Computed values

- B5H11 [P21/c]: r2SCAN+rVV10 shifted to the HSE06 gap refractive index at 589 nm (along b) 1.61, refractive index at 589 nm (perpendicular to the ab plane) 1.68, refractive index at 589 nm (along a) 1.72